crystal  symmetry  system  method  remark  result
Ru  P63/mmc  step along [1-210] (that of faces tilted towards (10-10)) on the (10-11) surface, unreconstructed, terrace ending in a close pair of planes, one layer high, from the vicinal (20-21) surface with terraces 8.5 Å wide, lowest-energy edge termination in PBEsol, whose least coordinated atom is Ru with 8 neighbours, for the Ru atom with 10 neighbours within 3.15 Å  PBEsol  -  displacement u_⊥ from the bulk lattice site (normal to the vicinal plane, positive outwards) -0.01 Å; average change from bulk in the lengths of bonds to neighboring atoms -0.5 %; centre of the occupied d band (ε_d − E_F) -2.98 eV
reaction HCl* → Cl* + H* on Ni/Si-terminated NiSi(111) precovered with 2.6 Si per nm²  -  surface cell area 1.16 nm²  RPBE//rev-vdW-DF2  not checked against measurements  surface reaction energy ΔE, each adsorbate in its own cell -1.30 eV
gaseous PtF3⁺  -  triplet, cation of: platinum trifluoride  PBE0-D3(BJ)//ωB97X-D3(BJ)  a ground state's spin is unsure  S–T gap E_singlet − E_triplet (without ZPVE) 0.09 eV
N-doped Σ13 (510)[001] symmetric tilt grain boundary in bcc Mo  -  1 solute atom per 0.76 nm²  RPBE  only its sign in r2SCAN was checked against measurements  effect of solute on work of separation, per solute atom, Rice-Wang (positive = cohesion-enhancing, negative = embrittling), ground-state solute site on either fracture surface -0.98 eV
CF adsorption complex on clean Ir(111)  -  adsorbed as the whole molecule, 0.98 per square nanometre  rev-vdW-DF2  the same calculation in r2SCAN+rVV10 missed its lab check  ΔE_ads (negative means binding) -5.33 eV
clean (111) surface of copper  -  reaction OctSH → C8H17S* + H* (by S-H scission; OctSH = 1-octanethiol), 1.48 nm² supercell  r2SCAN+rVV10  not checked against measurements  ΔE_rxn (separated reactants → adsorbed products, surface annealed) -2.40 eV
Si2H6 adsorbed on the (131) surface of C54-phase TiSi2 with mixed Si/Ti termination (lattice parameters a < b < c)  -  -  detailed balance with unit sticking on r2SCAN+rVV10//rev-vdW-DF2  the same calculation in rev-vdW-DF2 missed its lab check on binding energies  base-10 logarithm of the desorption rate constant in s⁻¹ at 200 °C -1.8; base-10 logarithm of the desorption rate constant in s⁻¹ at 300 °C 1.4; base-10 logarithm of the desorption rate constant in s⁻¹ at 400 °C 3.7
pristine rhodium (111) substrate  -  Cl atom (in CH3AlCl; bonded to Al, and to Rh of the surface) of reacted AlMe2Cl (split into CH3AlCl (on Rh) and CH3 (on Rh)), coverage = 1.01/nm2  r2SCAN ΔSCF on r2SCAN+rVV10 geometries  its lab check passed, but had no case like this; other products may be lower  E_B(Cl 2p3/2) (E_F = 0, calibrated to one experimental line) 198.52 eV
monoclinic HfO2 (P21/c) alloyed with Zr at 75% of the metal sites  -  0 GPa, Zr24Hf8O64 quasirandom supercell, single configuration  HSE06  -  calculated band gap E_g (counting any defect levels) 5.36 eV
gas-phase reaction P(nPr)3 → P(nPr)2 + nPr  -  -  CCSD(T)//PBE0-D3(BJ)  -  ΔH_diss(298 K) of the bond 298.2 kJ/mol
OH-terminated amorphous SiO2 (4.1 OH nm⁻²)  -  reaction O-H* + TiBr4 → O-TiBr3* + HBr, 1.45 nm² supercell  optB88-vdW//r2SCAN+rVV10  not checked against measurements; one patch of a glass that a learned potential made; the slab has a lower form  adsorbed-product state energy with respect to the isolated reactants -0.49 eV; E(separated products) − E(separated reactants) -0.16 eV; by-product desorption energy 0.33 eV
all-amorphous Al2O3-on-SiO2 stack  -  O atom (bonded to 1 Si at 1.59 Å and 1 Al at 1.78 Å with an angle of 132°; 2.7 Å from the defect's centre; 1.3 Å into the amorphous SiO2 from the interface) at an O vacancy (charge 0; 1.2 Å into the amorphous Al2O3 from the interface) in a stack  HSE06  one small model of the interface  IAO-derived net atomic charge q(O) in the ground state -0.96 e
the gas-phase dissociation BH2(SiH3)⁺ → BH(SiH3) + H⁺  -  -  ωB97M-V//ωB97X-D3(BJ)  not checked against measurements  dissociation energy at 0 K 8.21 eV
NH2/NH-terminated amorphous Si3N4 (4.3 NH2/nm², 4.3 NH/nm²)  -  reaction [C2H3O2]* + TiCl4 → Cl* + [C2H3O2]TiCl3 at a full inhibitor layer of acetic acid (bound by AcOH + NH2* → C2H3O2* + NH3; 4.3 per nm²), less one molecule per cell,, in-plane cell area 1.16 nm², pressure of the gas 10 Pa  transition-state theory on ωB97M-V//r2SCAN+rVV10  not checked against measurements; its edge-sharing tetrahedra may be unusually reactive; one patch of a glass that a learned potential made; the slab has a lower form; with estimated vibrations  log10 of the surface reaction rate constant relative to the adsorbed state, k in s⁻¹, T = 250 °C -8.3
amorphous InGaZnO4 cooled from the melt at 3 K/ps  -  Zn atom (bonded to 4 O at 1.93 to 2.13 Å) (the higher in coupling of 2 such), quenched sample no. 2, free of defects  LAK on r2SCAN geometries  such values missed their lab check; a learned potential made the glass  ⁶⁷Zn quadrupolar coupling constant C_Q 24.7 MHz
the gas-phase ion-pair formation e⁻ + W(SiMe3)F5 → WF5⁻ + SiMe3⁺ + e⁻  -  -  r2SCAN-D4//ωB97X-D3(BJ)  not checked against measurements  thermochemical threshold E_th(0 K) 6.20 eV
Zn-Ta co-doped h-BN-like AlN (8.33% Zn, 4.17% Ta of cation sites), constrained to be planar  -  0 GPa, Al42Zn4Ta2N48 quasirandom supercell, single configuration  r2SCAN+rVV10  not checked against measurements  unit-cell parameter a 3.314 Å; c lattice parameter 4.203 Å
beta-Ga2O3  -  Li_Ga defect, Ga_tet site, -2 charge state, n_def = 1×10²⁰ cm⁻³, scattering by free carriers not included  HSE06 (partly with r2SCAN force constants) + T-matrix and Boltzmann transport  the same calculation in r2SCAN missed its lab check on dopants that give free carriers; the defect's scattering is probably a little low; the change in the bonds probably reaches beyond the atoms calculated; the longest shear waves are probably too slow  average phonon-defect scattering rate at 1 THz due to force-constant changes only 0.36 ns⁻¹
m-Hf0.5Zr0.5O2 (-101) slab in vacuum (P21/c, 8 cation layers)  -  layered Hf/Zr ordering, 2 adsorbed H2O per face, 35 Å² surface cell  r2SCAN+rVV10  not checked against measurements; sensitive to the arrangement of H  size of the vacuum-level shift from one face to the other 0.00 eV; ionisation energy minus that of the adsorbate-free film (taken from the bulk valence band edge, mean of both sides) -0.10 eV
the gas-phase dissociative ionization e⁻ + HfCp → Hf⁺ + Cp + 2 e⁻  -  -  B2GP-PLYP-D3(BJ)//ωB97X-D3(BJ)  not checked against measurements; spin-contaminated; an atom's spin-orbit lowering may be too small  thermochemical threshold E_th(0 K) 10.81 eV
cubic Y2O3  Ia-3, no. 206  (Si_Y + V_O) complex, ground-state configuration in each charge state  HSE06  the supercell may bias an open shell's anisotropy; not checked against measurements  lowest diagonal component of the elastic dipole tensor in its principal axes, for charge state +2 and a Fermi level at the valence band edge (positive if it swells the crystal) -14.4 eV; P_2 (principal elastic dipole components ordered P_1 ≤ P_2 ≤ P_3, positive = expansive), q = +2, E_F = E_VBM -11.9 eV; most positive principal value of the elastic dipole tensor for charge state +2, Fermi level pinned at the VBM (positive for an expansive defect) -8.0 eV
4H-SiC  P6_3mc, no. 186  Co_i defect, 4H polytype, charge 0, spin 1/2, about Cs symmetry, nucleus: Si with 4 C at 1.81 to 1.89 Å, 3.79 Å from the atom with the most spin  PBEsol on HSE06 geometries  this charge is never the stable one  Voronoi atomic spin population ρ 0.010 electrons
atomic Cu adsorbed on Al-terminated θ-CuAl2(001) precovered with 2.7 Al per nm²  -  1.46 nm² cell  RPBE//rev-vdW-DF2  the same calculation in rev-vdW-DF2 missed its lab check on clean surfaces  ΔE_form vs. Cu(s) -0.32 eV
perovskite (SrTiO3)_8 containing 4 substitutional Ba at Sr positions  -  one quasi-random cell, (001) film clamped to the lattice of LaNiO3, space group P42mc  r2SCAN+rVV10  not checked against measurements; functionals give different forms of the perovskite cell; for one orientation of the dopants  mean bond distance around Sr 2.671 Å; shortest nearest-neighbour bond length at Sr sites 2.562 Å; effective coordination number of Sr 9.7; largest deviation of Sr from its ideal lattice site 0.36 Å; mean bond distance around Ba 2.803 Å; shortest nearest-neighbour bond length at Ba sites 2.715 Å
a 6-atom In cluster on monolayer h-BN  -  lowest form found, unreacted with the surface  r2SCAN+rVV10  this method missed its lab check  island binding energy per atom with respect to well-separated adatoms (> 0 if bound) 1.40 eV; energy cost of splitting off one atom as an isolated adatom 2.23 eV; E_b = (E_slab + n E_atom − E_cluster/slab)/n 1.72 eV; energy to split into supported clusters of 4 and 2 atoms 2.47 eV; energy to split into supported clusters of 3 and 3 atoms 3.04 eV
a-Al2O3 (7.2 F/nm²)  -  etch step *AlF2 + HF(g) → *AlF2-F + H (on 1 O) (HF splitting its H-F bond), initial bonded neighbors of the site's Al atom: F 1.65 Å, F 1.72 Å, O 1.79 Å, O 1.82 Å, 1.11 nm² slab cell  r2SCAN+rVV10  one patch of a glass that a learned potential made; one site of one small amorphous model; the surface is metastable, as it has a lower form  calculated pre-reaction bandgap of the thin slab with surface states 4.48 eV; calculated electronic gap of the thin slab model at the TS geometry, counting surface states 4.47 eV
anatase-phase TiO2 in which zirconium replaces 6 of the titanium atoms in 8 formula units  -  one quasirandom arrangement, vanishing stress tensor, sp. gr. P-1, ideal anatase crystal axes labeled so that a ≤ b  LDA  not checked against measurements  cell parameter a 3.897 Å; cell parameter along the b axis 3.909 Å; unit cell parameter c 10.364 Å; V_f.u. 39.46 Å³; maximum deviation from 90° of the angles between lattice vectors 1.5 °
gas-phase dissociation NEt → C2H5 + N  -  parent molecule: ethylnitrene  PBE0-D3(BJ)//ωB97X-D3(BJ)  not checked against measurements  0 K bond dissociation energy 3.25 eV
reaction W(N(CH3)2)2* + O* → W(CH3NCH2)(N(CH3)2)* + OH* on W(110)  -  -  rev-vdW-DF2  this method puts whole depositions too far uphill  surface reaction energy ΔE, each adsorbate in its own cell 0.57 eV
the aqueous cleavage of the Ti-N bond of Ti(OH)3-NHTi(OH)3 (a cluster model of the oxidised surface of a nitride of Ti) by acetic acid  -  3 further explicit waters, etchant at 1 mol/L, a path on which the metal first binds the new group  LC-ωPBE-D3(BJ)/SMD//B3LYP-D4  this method missed its lab check; the change with temperature is unreliable; a lower path may exist; the metal has fewer neighbors than in many solids, so may react far more easily than its film; the metal may hold too few waters; ωB97M-V's barriers on metals are below measured ones; forms with a further bridge, which can be much lower, were left out  common logarithm of the transition-state theory (TST) rate per bond per second in 1 molar etchant at 80 °C 9.3
an interstitial O2 molecule in amorphous In-Zn oxide (In:Zn = 1:5)  -  at a site beside a void where it rests at charge 0 as a triplet O2 molecule, with O bonded to no metal, and O bonded to Zn at 2.34 Å, Fermi level at the conduction band minimum, against O2 gas  r2SCAN  a learned potential made the glass; not checked against measurements, and a related check on crystals missed; without dispersion; one site in one model; includes a lasting rearrangement of the glass  formation energy at charge 0 0.95 eV; formation energy at charge -1 0.13 eV; formation energy at charge -2 0.68 eV
nonpolar layered hexagonal GaN with its layers held flat and zinc substituting for 2.08% of the cations and oxygen for 2.08% of the anions  -  0 GPa, Ga47ZnN47O quasirandom supercell, single configuration  r2SCAN+rVV10  not checked against measurements  unit-cell parameter a 3.302 Å; c lattice parameter 4.707 Å